Computed values

## YAl$_2$InN$_4$ (No. 65)
PET-OMat-S (machine-learned potential) results
remark: doubtful: the cell and its end members may not have kept one structure
E$_{mix}$ (ref. YAl$_3$N$_4$ and YIn$_3$N$_4$, both Cmmm): 194.6 meV per atom